DFT results

crystal; system; theory; remark; result
a-HfO2 with a surface OH coverage of 6.7 per nm²; "reaction [C4H9S]* + HfCp2Cl2 → Cl* + [C4H9S]Hf(C5H5)2Cl (HfCp2Cl2 = dichlorobis(cyclopentadienyl)hafnium) at a full inhibitor layer of butanethiol (bound by BuSH + OH* → C4H9S* + H2O; 3.3 per nm²), surface cell area 1.19 nm², p = 10 Pa"; transition-state theory on ωB97M-V//r2SCAN+rVV10; "not checked against measurements; an unconfirmed saddle; one patch of a glass that a learned potential made; with estimated vibrations"; "Arrhenius activation energy of the reaction from the adsorbed state at 250 °C 0.69 eV; decadic logarithm of the rate coefficient in s⁻¹ for reaction out of the adsorbed state at 250 °C 4.7; log10 of the back-reaction rate constant in s⁻¹ at 250 °C 10.1; log10 of the reactive sticking probability at 250 °C -5.7"
a-Si3N4 with an areal density of 4.3 per nm² for NH2 and 4.3 per nm² for NH; "reaction N-H* + Ru(tmm)(CO)3 → N-Ru(CO)3(tmm·H)* (Ru(tmm)(CO)3 = tricarbonyl(trimethylenemethane)ruthenium) at a full inhibitor layer of CF3COOH (bound by CF3COOH + NH2* → C2O2F3* + NH3; 3.4 per nm²), less one molecule per cell,, surface cell area 1.16 nm², p = 10 Pa"; transition-state theory on rev-vdW-DF2//r2SCAN+rVV10; "not checked against measurements; from a constrained structure, not a true saddle; its edge-sharing tetrahedra may be unusually reactive; one patch of a glass that a learned potential made; the slab has a lower form; the true top may be higher; with estimated vibrations"; "Arrhenius activation energy of the reaction from the adsorbed state at 250 °C 1.20 eV; decadic logarithm of the rate coefficient in s⁻¹ for reaction out of the adsorbed state at 250 °C 1.6; log10 of the back-reaction rate constant in s⁻¹ at 250 °C 8.5; log10 of the site-normalised forward rate (s⁻¹) at 250 °C, reverse step neglected -7.0"
bare TiN(100); reaction HfI4 → HfI3* + I*, 1.16 nm² cell, gas at 10 Pa; transition-state theory on optB88-vdW//r2SCAN+rVV10; r2SCAN+rVV10 missed its lab check on sticking probabilities; "Arrhenius activation energy of the reaction from the adsorbed state at 250 °C 0.99 eV; decadic logarithm of the rate coefficient in s⁻¹ for reaction out of the adsorbed state at 250 °C 3.3; log10 of the back-reaction rate constant in s⁻¹ at 250 °C 12.3; log10 of the site-normalised forward rate (s⁻¹) at 250 °C, reverse step neglected 3.2"
a-SiO2 with a surface OH coverage of 4.1 per nm²; "reaction Ru(chd)(CO)3 → Ru(chd)(CO)2* + CO (Ru(chd)(CO)3 = tricarbonyl(1,3-cyclohexadiene)ruthenium) at a full inhibitor layer of acetic acid (bound by AcOH + OH* → C2H3O2* + H2O; 3.4 per nm²), less one molecule per cell,, surface cell area 1.45 nm², p = 10 Pa"; transition-state theory on HSE06-D3(BJ)//r2SCAN+rVV10; "not checked against measurements; one patch of a glass that a learned potential made; the slab has a lower form; with estimated vibrations"; "Arrhenius activation energy of the reaction from the adsorbed state at 250 °C 1.58 eV; decadic logarithm of the rate coefficient in s⁻¹ for reaction out of the adsorbed state at 250 °C -1.0; log10 of the back-reaction rate constant in s⁻¹ at 250 °C 11.2; Arrhenius activation energy for desorption of the gaseous product at 250 °C 0.13 eV; lg(k_des/s⁻¹) for gaseous product desorption, T = 250 °C 12.2; log10 of the reactive sticking probability at 250 °C -13.4"